Simulation summary

Y2GaTe (Cmcm), (001) surface, 4.1 Å film by HISS => electron work function 2.80 eV
Mg-Sc-Hf compound MgSc2Hf (P4/mmm), (1 1 0) face, 9.0 Å film by MGGAC => electron work function 3.36 eV
Cr-Rh compound CrRh2 (Cmcm), (0 1 0) face, 6.8 Å film by DFT (LDA) => electron work function 5.38 eV
Ta-Mn compound Ta2Mn (I4/mmm), (0 0 1) face, 4.8 Å film by DFT-PBEsol => electron work function 4.03 eV
RbWCl6 (R-3m), (11-20) surface, 14.2 Å film by DFT-HSE06 => electron work function 5.42 eV
Zr-Pd compound Zr3Pd5 (P4/mmm), (1 1 0) face, 12.2 Å film by BEEF-vdW => electron work function 4.20 eV
dicobalt germanide (P4/nmm), (0 0 1) face, 11.7 Å film by rev-vdW-DF2 => electron work function 4.79 eV
lanthanum palladium antimonide (LaPdSb2), thin (100)-oriented layer, about 9 Å thick, with As for the outermost Sb by DFT-HSE06 => electron work function 3.71 eV
Cr-Rh compound CrRh (Cmmm), (1 0 0) face, 8.6 Å film by DFT-r2SCAN => electron work function 4.77 eV
Rh-Cu-Al compound RhCu2Al3 (P-3m1), (11-20) face, 6.3 Å film by DFT-HSE06 => electron work function 4.82 eV
Ag-Cu compound Ag6Cu (R-3m), (11-20) face, 7.1 Å film by DFT-r2SCAN => electron work function 4.12 eV
In3NSb2 (I-4m2), (1 0 0) face, 8.4 Å film by DFT-PBEsol => electron work function 4.28 eV